First-principles data

When Th₂CuAgP₂O₂ (space group #115) is calculated with DFT (PBEsol), the R(589 nm) is 45.52 %, the real part of the complex refractive index at 589 nm is 4.516, the k at 589 nm is 1.653, the real part of the complex refractive index at 193 nm is 2.215 and the k at 193 nm is 1.947.
We ran PET-OMat-S (machine-learned potential) on Fe₃AlSiGe (space group #51) (superlattice with 2/2 periodicity) and found that its bulk modulus is 193 GPa.